- strontium copper oxide (Sr3Cu2O4) (C2/m): r2SCAN total magnetic moment per atom 0.00 μ_B/atom
- NaZnBi6 (P21/m): r2SCAN+rVV10 total magnetic moment per atom 0.00 μ_B/atom
- Lu2MoFe3 (R-3m): r2SCAN total magnetic moment per atom 0.00 μ_B/atom
- barium osmium oxide (Ba4Os3O12) (R-3m): r2SCAN (remark: the magnetic order is undecided) total magnetic moment per atom 0.00 μ_B/atom